Computed values

hexagonal ZrB₂ (No. 191), Zn impurity, rich limits from the elemental reference phases or the onset of spontaneous vacancy formation, neglecting secondary compound phases by optB86b-vdW on r2SCAN geometries (remark: the same calculation in r2SCAN missed its lab check; may not be converged with the cell's size; this route is in doubt) => equilibrium Ea for Zr-vacancy-assisted diffusion from the ground-state site, Zr-rich 13.29 eV, equilibrium Ea for Zr-vacancy-assisted diffusion from the ground-state site, B-rich 6.81 eV